Simulation summary

compound, symmetry, system, method, remark, result
ReB2-type RuB₂, -, -, HSE06+D3, -, magnetization M 0.00 μ_B/atom
ClO₃F, "R3m, rhombohedral", -, r2SCAN+rVV10, -, ΔHf -0.16 eV/atom
Cu2BeGeSe4, I-42m, -, HSE06, -, computed minimum direct energy gap 0.78 eV; computed SOC-corrected band gap 0.63 eV
BaIr2P2, I4/mmm, -, "Eliashberg theory (on r2SCAN's linear response, with PBEsol's spin-orbit correction)", -, "intrinsic coherence length ξ0 (r²SCAN, SOC-corrected where applicable) 173 nm; electron–phonon coupling constant times mean square phonon energy (r2SCAN, including any spin–orbit correction) 319 meV²; Allen-Dynes logarithmic average frequency ωln (r2SCAN, any SOC correction included) 15.5 meV"
AlIn₂Li₃Te₆, "I4̄2d, tetragonal", "gap: G0W0, wavelength: 248, period: 100, width: 30, height: 150", "r2SCAN with the gap of G₀W₀@r2SCAN, with independent particles", -, n_film(248 nm) 2.81; k_film(248 nm) 1.23
half-Heusler IrHfSb, -, temperature: 300, r2SCAN, -, "max. principal κL (300 K, BTE, r2SCAN) 21.92 W/m-K; κL (avg., isotopically pure, 300 K, r2SCAN-BTE) 22.41 W/m-K; four-phonon (4ph) share of scattering among the phonons responsible for heat transport at 300 K from the Peierls–Boltzmann equation in r2SCAN 7.1 %; phonon MFP at 50% of cumulative κL at 300 K from the Boltzmann transport equation with r2SCAN 54.3 nm; aa component of the lattice thermal conductivity tensor at 300 K (BTE with r2SCAN force constants) 21.92 W/m-K; κL along b at 300 K (r2SCAN, phonon BTE) 21.92 W/m-K"
MgS₂, "Pa3̄, cubic", temperature: 300, r2SCAN, -, "max. principal κL (300 K, BTE, r2SCAN) 11.44 W/m-K; κL (avg., isotopically pure, 300 K, r2SCAN-BTE) 11.75 W/m-K; four-phonon (4ph) share of scattering among the phonons responsible for heat transport at 300 K from the Peierls–Boltzmann equation in r2SCAN 7.4 %; phonon MFP at 50% of cumulative κL at 300 K from the Boltzmann transport equation with r2SCAN 33.9 nm; aa component of the lattice thermal conductivity tensor at 300 K (BTE with r2SCAN force constants) 11.44 W/m-K; κL along b at 300 K (r2SCAN, phonon BTE) 11.44 W/m-K"
pyrochlore Sn₂Pr₂O₇, -, -, r2SCAN+rVV10, -, shear modulus 93 GPa; Young's modulus of elasticity 239 GPa
CoBO3, C2/c, -, Boltzmann equation in r2SCAN, -, "fractional contribution of intermode tunnelling to κph at T = 300 K from the phonon Boltzmann equation in r2SCAN 0.00 %; κ_lat along the lowest-conductivity axis (T = 300 K, r²SCAN) 56.9 W/m-K; r2SCAN BTE mode-averaged phonon linewidth normalized by frequency at 300 K 0.30 %; r2SCAN BTE lattice thermal conductivity at 300 K, averaged over x, y and z 70.28 W/m-K"
BeY₆I₁₂, "Pm, monoclinic", -, r2SCAN, -, cell volume per atom 37.3 Å^3/atom
ZnBi₃PbLi₃Cl₁₆, "P4̄, tetragonal", -, r2SCAN+rVV10, -, E_hull (compound itself excluded from the hull) 23 meV per atom
MgGa2SiAs4, I-42m, -, r2SCANh, -, ε∞ 9.65; min. optical phonon freq. (Γ point) 85 cm^-1; maximum zone-center phonon frequency with LO-TO splitting 405 cm^-1
ZrNi₃Y₄O₁₄, "Pmna, orthorhombic", -, r2SCAN+U, -, ΔHf -2.61 eV/atom
SnMg₂As₂Se, "I4̄m2, tetragonal", -, HSE06, -, computed bandgap energy 1.21 eV
(201̄) CuPt₃Ni₂Co₃ surface, "C2, monoclinic", -, r2SCAN, -, vacuum work function 5.03 eV
Ti₃LaCa₂N₆, "Pmmn, orthorhombic", "double counting: following, bands: r2scan, kelvin: 600, wavelength: 5000", r2SCAN+DMFT at 600 K with no U on the anions, -, paramagnetic gap from the DMFT optics calculation 0.0 eV; reflectance at a wavelength of 5000 nm from dynamical mean-field theory 82 %; DMFT absorption coefficient at 5000 nm 19.2 per μm; DMFT optical spectral weight below 0.5 eV relative to band theory 101 %; flat-surface solar absorptivity calculated by DMFT 74 %; DMFT luminous transmittance of a 10 nm thick metallic film 71 %
Cu4Si5S8, I-4, (110) surface, r2SCAN, -, ionization energy 5.53 eV
TaCsB₂O₆, "Pmn2₁, orthorhombic", -, HSE06, -, computed bandgap energy 4.98 eV
BiGaKSb₂As, "Pnma, orthorhombic", -, r2SCAN+rVV10, -, cell volume per atom 30.6 Å^3/atom
MgK₃P, "P4/nmm, tetragonal", -, r2SCAN, the magnetic order is undecided, magnetization M 0.03 μ_B/atom
Ta₄SrO₁₁, "P6₃22, hexagonal", -, r2SCAN, -, "aa component of the lattice thermal conductivity tensor at 300 K (BTE with r2SCAN force constants) 1.83 W/m-K; κL along b at 300 K (r2SCAN, phonon BTE) 1.83 W/m-K; κL along c at 300 K (r2SCAN-BTE) 3.43 W/m-K; phonon MFP at 50% of cumulative κL at 300 K from the Boltzmann transport equation with r2SCAN 12.8 nm; κL (avg., isotopically pure, 300 K, r2SCAN-BTE) 2.40 W/m-K; four-phonon (4ph) share of scattering among the phonons responsible for heat transport at 300 K from the Peierls–Boltzmann equation in r2SCAN 18.9 %"
(112̄0) IrYH₆ surface, "R3̄m, rhombohedral", -, r2SCAN, -, ionization energy 6.08 eV
InTi₃N, "Cmcm, orthorhombic", -, r2SCAN, -, cell volume per atom 15.0 Å^3/atom
PtCaGe, "P2₁3, cubic", -, PBEsol, -, incompressibility 80 GPa
NbFeO₄, "C2/m, monoclinic", -, r2SCAN+U, -, max. atomic moment 3.93 μ_B; saturation magnetic polarisation Js 0.00 T; energy by which FM order is favored over the best competing order -86 meV per magnetic atom
Ac2O3, P-3m1, "temperature: 300, mass of: O, mass: 4.0", "Boltzmann equation in r2SCAN, with O's mass set to 4", -, "r2SCAN Boltzmann-transport lattice thermal conductivity κ_lat at 300 K, averaged over x, y and z, with the mass of one element artificially changed 5.95 W/m-K; largest principal value of the r2SCAN BTE lattice thermal conductivity tensor at 300 K with the mass of one element artificially altered 6.27 W/m-K; lattice thermal conductivity along the least conductive direction at 300 K (BTE, r2SCAN, one element's atomic mass modified) 5.31 W/m-K; κL,max/κL,min at 300 K (r²SCAN, BTE, mass of one element modified) 1.18; isotopically pure average lattice thermal conductivity at 300 K (r2SCAN, BTE, one element's mass changed) 5.95 W/m-K; average phonon linewidth-to-frequency ratio at 300 K from the r2SCAN Boltzmann transport equation with the mass of one element modified 2.90 %"
Cs2HfWB2O9, Pna21, -, r2SCAN, -, density ρ 4.72 g/cm³; E_hull (compound itself excluded from the hull) 28 meV per atom; E_coh per atom 6.30 eV/atom
Rh5Si3, Pbam, (100) surface, PBEsol, -, vacuum work function 4.64 eV
Sr2AgHgCdV3O12, Ibca, -, r2SCAN, -, magnetization M 0.00 μ_B/atom
NbSe₄, "P4/mcc, tetragonal", -, r2SCAN, -, shear modulus 40 GPa; Young's modulus of elasticity 97 GPa
CrPb₃O₆, "P1̄, triclinic", -, HSE06, -, cell volume per atom 17.6 Å^3/atom
Mn₂CoRbO₆, "P3̄1m, trigonal", -, r2SCAN+U, the magnetic order is undecided, max. atomic moment 2.67 μ_B; saturation magnetic polarisation Js 0.50 T; energy by which FM order is favored over the best competing order 0.0 meV per magnetic atom